Computed values

crystal; system; functional; d_mean(Ga), bond length [angstrom]; d_mean(Zr), bond length [angstrom]
vacancy-compensated Ga-doped ZrO2 (monoclinic, P21/c) with 6.25% Ga on cation sites and 1.56% vacancies on O sites; clamped to the polar phase's (111) plane at +2% biaxial strain, in its own lowest orientation, one quasi-random Zr30Ga2O63 cell; r2SCAN+rVV10; 1.993; 2.134